First-principles data

compound & symmetry & theory & remark & ΔH$_{mix}$ from the Fm$\bar{3}$m end members Ca and Pb [meV per atom] \\
\hline
CaPb$_{3}$ & Pm$\bar{3}$m & GGA-PBE & doubtful: the cell and its end members may not have kept one structure & -327.2 \\